DFT results

[GGA-PBEsol] PbZnBiH (P3m1, No. 156): volume = 21.0 Å³ per atom
[r²SCAN+D3(BJ)] TiSe2 (P63mc, No. 186), +0.8% (0001) biaxial strain: strain normal to the (0001) plane = -0.457 %
[r²SCAN] SnMoS4, sheet: formation energy = -0.39 eV per atom
[rVV10] C6H22Br4N2Sn (P-1), at 2 GPa: mean electron effective mass = 1.04 electron masses
[HSE] NaZnBi (P4/nmm, No. 129): computed band gap = 0.00 eV
[r²SCAN] CaAg2Ga3 (P6/mmm, No. 191): density = 6.720 g/cm³, mean distance to the nearest neighbour = 2.793 Å, lattice constant a = 5.474 Å, lattice constant c = 4.427 Å, mean distance from the Ca site to its 18 nearest neighbours = 3.400 Å
[GGA-PBEsol] Y3Pd2Cd4 (C2/m): formation energy = -0.53 eV per atom
[GGA-PBEsol] Sn4Pb2STe5 (P3m1, No. 156) (remark: doubtful: the gap is so narrow that the bands may be crossed or inverted): computed smallest direct gap = 0.098 eV
[r²SCAN] TiMnIr6 (P-6m2, No. 187): net magnetic moment = 0.31 μB per atom
[HSE] La2Ni3MnSi4 (P-4m2, No. 115): formation energy = -0.74 eV per atom
[GGA-PBEsol] Ca2ZnSO6 (R-3, No. 148): density = 4.514 g/cm³, mean distance to the nearest neighbour = 1.851 Å, lattice constant a = 5.280 Å, lattice constant c = 12.51 Å, mean distance from the S site to its 6 nearest neighbours = 1.685 Å
[HSE] Y3P2 (R-3m, No. 166): volume = 26.2 Å³ per atom
[vdW-DF3-opt1] SrZrBiSbO8 (Cm, No. 8): mean electron effective mass = 0.30 electron masses
[optPBE-vdW] AlTeF (P-1, No. 2): bulk modulus = 20 GPa
[HSE] MoPd8 (I4/mmm, No. 139), +1.5% (001) biaxial strain: computed band gap = 0.00 eV
[MACE-MPA-0 (machine-learned potential)] Ta3W2Mo3 (Immm, No. 71), ε_[010] = +0.8%, uniaxial: volume = 16.7 Å³ per atom